Simulation summary

ordered Ge$_{0.0625}$Si$_{0.9375}$ in P3m1, neutral Si self-interstitial, 48 atoms/cell; r²SCAN; theoretical gap between the highest occupied and lowest unoccupied levels 0.000 eV
ordered In$_{0.5}$Ga$_{0.5}$N in P3m1; GGA-PBEsol; theoretical gap between the highest occupied and lowest unoccupied levels 0.118 eV
In$_2$GaN$_3$ in P3m1, neutral Li interstitial, 36 atoms/cell; GGA-PBEsol; theoretical gap between the highest occupied and lowest unoccupied levels 0.000 eV
atokite (Pd$_3$Sn), neutral Sn-on-Pd antisite defect, 32 atoms/cell; GGA-PBE; theoretical gap between the highest occupied and lowest unoccupied levels 0.000 eV
beta-GaSe in P63/mmc, C substituting for Ga, 1 in 16; LDA (remark: doubtful: the moment doesn't fit the electron count, so bands are partly filled on this k-mesh); theoretical gap between the highest occupied and lowest unoccupied levels 0.000 eV
ordered MoS$_{0.5}$Te$_{1.5}$ in P$\bar{3}$m1; HSE06; theoretical gap between the highest occupied and lowest unoccupied levels 0.190 eV
1T-HfSe2 in P-3m1, Ta substituting for Hf, 1 in 9; LDA (VWN); theoretical gap between the highest occupied and lowest unoccupied levels 0.000 eV
manganese(II) sulfide in R$\bar{3}$m, substitutional Sb on the Mn site, 1 out of 14; GGA-PBEsol; theoretical gap between the highest occupied and lowest unoccupied levels 0.000 eV; theoretical maximum gap around the Fermi energy 0.242 eV